Simulation summary

According to r2SCAN, Li₅GaO₄ (pentalithium gallate) (No. 59) has a m*_DOS (electrons) of 0.54 m_e, a Nc at 300 K of 1e+19 per cm³, an energy separation between the two lowest conduction bands of 1.49 eV, an effective hole mass of 2.2 m_e, a valence band DOS mass of 3.2 m_e and an effective density of states in the valence band at 300 K of 1.4e+20 per cm³.
At the r2SCAN+U+rVV10 level, Fe₂CuCl₈ (No. 12) shows a m*_DOS (electrons) of 10 m_e, a Nc at 300 K of 8e+20 per cm³, an energy difference from the first conduction band to the next with the same spin of 1.28 eV, an effective hole mass of 10 m_e, a valence band DOS mass of 9.1 m_e and an effective density of states in the valence band at 300 K of 6.9e+20 per cm³.
According to r2SCAN, CaBiVO5 (P21/c) has a m*_DOS (electrons) of 10 m_e, a Nc at 300 K of 7.9e+20 per cm³, an energy separation between the two lowest conduction bands of 0.00 eV, an effective hole mass of 3.2 m_e, a valence band DOS mass of 5.6 m_e and an effective density of states in the valence band at 300 K of 3.3e+20 per cm³.
According to r2SCAN+U, Mn₃SiO₄F₂ (No. 62) has a m*_DOS (electrons) of 0.45 m_e, a Nc at 300 K of 7.5e+18 per cm³, an energy difference from the first conduction band to the next with the same spin of 1.27 eV, an effective hole mass of 4.3 m_e, a valence band DOS mass of 5.5 m_e and an effective density of states in the valence band at 300 K of 3.2e+20 per cm³.
At the r2SCAN level, CuSnB₂O₆ (No. 2) shows a m*_DOS (electrons) of 20 m_e, a Nc at 300 K of 2.2e+21 per cm³, an energy difference from the first conduction band to the next with the same spin of 1.86 eV, an effective hole mass of 7.3 m_e, a valence band DOS mass of 7.2 m_e and an effective density of states in the valence band at 300 K of 4.9e+20 per cm³.
According to r2SCAN, HgNa₂S₂ (No. 61) has a m*_DOS (electrons) of 0.80 m_e, a Nc at 300 K of 1.8e+19 per cm³, an energy separation between the two lowest conduction bands of 0.00 eV, an effective hole mass of 2.9 m_e, a valence band DOS mass of 5.4 m_e and an effective density of states in the valence band at 300 K of 3.2e+20 per cm³.
According to r2SCAN+rVV10, Y₂LiRbSe₄ (No. 63) has a m*_DOS (electrons) of 0.71 m_e, a Nc at 300 K of 1.5e+19 per cm³, an energy separation between the two lowest conduction bands of 0.00 eV, an effective hole mass of 1.1 m_e, a valence band DOS mass of 1.8 m_e and an effective density of states in the valence band at 300 K of 5.9e+19 per cm³.
At the r2SCAN+rVV10 level, C₃H₁₂CuN₂O₉S (No. 2) shows a m*_DOS (electrons) of 12 m_e, a Nc at 300 K of 1.1e+21 per cm³, an energy difference from the first conduction band to the next with the same spin of 0.02 eV, an energy of the opposite-spin conduction band minimum above the CBM of 2.47 eV, an effective hole mass of 25 m_e and a valence band DOS mass of 9.9 m_e.